Computed values

W3TiCN3 (P4mm) by r²SCAN → calculated energy gap 0.00 eV
tetragonal silver thiogallate, (110)-plane biaxial strain: +3%, cell clamped out of plane by DD-r²SCANH → calculated energy gap 2.41 eV; vs measured: unstrained AgGaS2 (I-42d): band gap = 2.76 eV (298 K)
3R-WS2 (R3m), +4.5% shear strain between [11-20] and [0001] by MS1 → calculated energy gap 1.33 eV; vs measured: unstrained WS2 (3R, R3m): optical gap = 2.07 eV
Ag4Al (C2/m), constrained to the Ag4In lattice by HSE06 → calculated energy gap 0.00 eV